At the HSE06 level, C-for-O substitution with extra F near the interface of a-SiO<sub>2</sub> capping a-InGaZnO<sub>4</sub> (model 2) (1.9 Å into the amorphous InGaZnO4 from interface 1) (remark: one site in one model; one charge is only metastable; the glass itself may hold the carrier; includes a wider rearrangement of the stack; an unsure charge correction; its depth differs with its charge; this method missed its lab check) shows a Fermi level above the amorphous InGaZnO<sub>4</sub> VBM at which charge states +5 and +1 have equal formation energy of 3.25 eV.
At the HISS level, an As dangling bond (backed by one As, one Ga and one In) with added S near the interface of Al<sub>2</sub>O<sub>3</sub> on As-terminated In<sub>0.5</sub>Ga<sub>0.5</sub>As(001) (0.9 Å into the In0.5Ga0.5As from interface 1, the upper As-terminated (001) face of In0.5Ga0.5As against Al2O3) (remark: one site in one model; the site was built around H, so may be tight; a lower structure may be missing; the passivant also bonds to other atoms; not checked against measurements) shows a S binding energy at fixed charge state q = -1 (free-atom reference, positive = bound) of 3.79 eV, a binding energy with respect to free atomic sulfur for a mid-gap Fermi level in In<sub>0.5</sub>Ga<sub>0.5</sub>As (positive means favourable) of 3.79 eV and an energy gain on capture of a neutral S atom from vacuum (Fermi level at the In<sub>0.5</sub>Ga<sub>0.5</sub>As conduction-band minimum, positive if exothermic) of 3.79 eV.
At the harmonic transition-state theory on optB88-vdW//rev-vdW-DF2 level, the reaction Ti(Cp)* → Ti(cyclo[CCHCHCHCH])* + H* on Si/Ti-terminated Ti5Si3(0001) (remark: the same calculation in rev-vdW-DF2 missed its lab check on barriers; the program warned about an electronic state) shows a log10 of the reverse rate coefficient in s⁻¹ per surface site at 300 °C, for unit coverages of the reacting species of 0.6.
At the r2SCAN molecular dynamics level, the C recoil in hexagonal SiC (P6<sub>3</sub>mc) (4H polytype, on one of the polytype's inequivalent sites, bonded to 4 Si, 192-atom cell at 0 K, kicked about 3° off [0001], 68° from pointing at a bonded neighbour, on a line that passes 0.2 Å from the Si atom 3.1 Å ahead, one trajectory after a recoil of 97.2 eV) shows a PE at 2.28 fs, referenced to the perfect lattice of 4.80 eV, a PE at 3.15 fs, referenced to the perfect lattice of 7.71 eV, a PE at 4.93 fs, referenced to the perfect lattice of 21.07 eV, a PE at 7.28 fs, referenced to the perfect lattice of 66.26 eV, a PE at 10.55 fs, referenced to the perfect lattice of 24.76 eV and a PE at 16.06 fs, referenced to the perfect lattice of 27.97 eV.
At the RPBE//rev-vdW-DF2 level, the reaction Al(C2H5)3* → Al(C2H5)2* + C2H5* on Al/Ni-terminated NiAl(110) precovered with 2.4 acac per nm² (1.64 nm² cell, acac: acetylacetonate) (remark: it binds differently on the clean surface; the clean surface's cell may differ in width) shows a TS energy shift, covered minus clean surface, gas-referenced of 2.31 eV.
At the HSE06 ΔSCF level, an O atom (bonded to 2 Al at 1.80 to 2.07 Å and 1 Zr at 2.07 Å; 3.0 Å from the defect's centre; 0.9 Å into the amorphous Al2O3 from the interface) at interstitial H (charge -1; 3.1 Å into the amorphous Al2O3 from the interface) in a stack of amorphous ZrO<sub>2</sub>/amorphous Al<sub>2</sub>O<sub>3</sub> heterostructure (remark: atoms' shifts narrowly missed their lab check; one small model of the interface; includes a wider rearrangement of the stack; includes this model's interface dipole) shows an O 1s CLS vs. mean BE inside defect-free a-ZrO<sub>2</sub> of 0.45 eV.
At the HSE06 level, Pd on Mg's site in MgZnSe2 (P-4m2) (an ordered alloy, with the pure elements as reservoirs) (remark: a hybrid suits this metal reservoir poorly; not checked against measurements) shows a formation energy ΔE<sub>f</sub> with the Fermi level at the center of the bandgap of 3.35 eV, an equilibrium charge state for a mid-gap Fermi level of 0.00 e, a formation energy in the +1 charge state with the Fermi level at the valence band maximum of 2.74 eV, a formation energy in the 0 charge state with the Fermi level at the valence band maximum of 3.35 eV and a formation energy in the -1 charge state with the Fermi level at the valence band maximum of 4.95 eV.
At the PBEsol ΔSCF on HSE06 geometries level, a Si atom (bonded to 3 O at 1.58 to 1.62 Å and 1 Cl at 2.01 Å; bonded to the added Cl; 4.2 Å into the amorphous SiO2 from the interface) at a Si dangling bond (backed by three O) with added Cl (charge 0; 4.6 Å into the amorphous SiO2 from the interface) in a stack of SiO<sub>2</sub> on (110)-oriented Si (remark: atoms' shifts narrowly missed their lab check; one small model of the interface; the frozen core made Si's shifts 12% too large in test molecules) shows a defect-induced shift in the Si 2p binding energy of the same atom of 0.49 eV, a ΔE<sub>B</sub>^initial(Si 2p) vs. the same atom without the defect of 0.65 eV and a final-state relaxation contribution to the Si 2p BE shift vs. the same atom with no defect of -0.16 eV.
At the transition-state theory on r2SCAN+rVV10 level, the reaction O-SiH3* + H2Se → O-SiH2(SeH)* + H2 (co-reactant's ligand exchange; following O-H* + SiH3(NiPr2) → O-SiH3* + HNiPr2; the grafted Si is bonded to one O of the surface) on α-cristobalite SiO<sub>2</sub>(101) surface with 4.9 single silanol groups/nm² (1.63 nm² cell) (remark: this method missed its lab check on barriers) shows a log10(k<sub>f</sub>/s⁻¹) at 300 °C starting from the adsorbed pre-reaction complex of -3.5 and a log10(k<sub>f</sub>/s⁻¹) at 400 °C starting from the adsorbed pre-reaction complex of -1.4.
According to r2SCAN, N_As at the perfect screw dislocation in cubic GaAs (F-43m) (Burgers vector 1/2⟨110⟩, line along ⟨110⟩, core structure: glide set, reconstructed with a double period, one defect per 16.0 Å of line) (remark: this method missed its lab check in Si) has a defect–dislocation interaction energy at defect charge q = 0, with attraction counted as positive of 0.54 eV.
According to PBEsol ΔSCF on r2SCAN+rVV10 geometries, a Cl atom (in Cl3Ti; bonded to Ti, and to In of the surface) of reacted TiCl4 (split into Cl3Ti (on In and O) and Cl (on In)) on (111)-oriented bixbyite In<sub>2</sub>O<sub>3</sub> with a bare surface (coverage 0.56 per nm²) (remark: not checked against measurements; other products may be lower) has a Cl 2p3/2 BE shift (reference: Cl attached to Ti in TiCl<sub>4</sub> vapor) of -2.20 eV.
According to r2SCAN-D4//ωB97X-D3(BJ), the gas-phase dissociative ionization e⁻ + Ir(NMe2)2 → Ir(NMe2) + NMe2⁺ (rearranged) + 2 e⁻ (remark: not checked against measurements) has a 0 K thermochemical threshold energy of 9.42 eV.
According to r2SCAN, Ru in place of Si at the coincidence-lattice heterointerface of C54 TiSi<sub>2</sub>(001) and body-centred cubic Ta(110) (one solute atom per 1.18 nm², matched at 6:15 surface cells, rotated by 10.7°, Ta strained by 1.6% and 0.2%, with a the shortest axis and c the longest) (remark: not checked against measurements; an idealized interface, with no sites tried inside the Ta; the conductor would break within itself first) has a ΔE<sub>seg</sub> (substitutional in bulk TiSi<sub>2</sub> → Ta fracture surface, negative means binding) of -1.36 eV.
According to PBEsol on HSE06 geometries, substitutional Se complexed with Ni at an interstitial site (Se<sub>Si</sub>–Ni<sub>i</sub>) in Si (charge +1, spin 1/2, about Cs symmetry, nucleus: Si with 4 Si at 2.35 to 2.36 Å, 9.17 Å from the atom with the most spin) (remark: probably depends on the cell's size) has a Voronoi spin population of the atom of 0.011 electrons.
According to HSE06 ΔSCF on r2SCAN+rVV10 geometries, a C atom (in a molecule with no bond to the surface; bonded to H and 2 C; one of 2 alike) of intact adsorbed thiophene on a-HfO<sub>2</sub> with OH coverage of 6.7 nm⁻² (coverage 0.84 per nm²) (remark: its lab check passed, but had no case like this; one small patch, and a learned potential made the glass) has a C 1s binding energy (referenced to the vacuum level of the adsorbate-free surface, calibrated to one measured line) of 289.52 eV.
At the PBE0-D3(BJ)//ωB97X-D3(BJ) level, the reactant complex of the gas-phase abstraction Pt(CH3)2(cod) + NH2 → Pt(cyclo[CH2CH2CHCHCH2CHCHCH])(CH3)2 + NH3 (doublet; cod: 1,5-cyclooctadiene) (remark: not checked against measurements) shows a 298 K enthalpy referenced to the isolated reactants of -34.0 kJ/mol.